Calculated properties

clean tungsten (110) versus OH-terminated amorphous SiO2 (4.1 OH/nm²), initial uptake of bis(2,4-dimethylpentadienyl)ruthenium with no inhibitor, precursor supplied at 10 Pa / transition-state theory on optB88-vdW//r²SCAN+rVV10 (no better than guessing on published processes) (remark: r2SCAN+rVV10 missed its lab check on sticking probabilities; first steps on ideal surfaces, not a film's selectivity; one patch of a glass that a learned potential made; the slab has a lower form; this approach missed its lab check on selectivity; uptake on SiO2 is rough; uptake on W(110) may be too high) / base-10 logarithm of the uptake rate on W(110) relative to SiO2 at 250 °C: 4.6 / base-10 logarithm of the uptake rate on W(110) relative to SiO2 at 350 °C: 4.3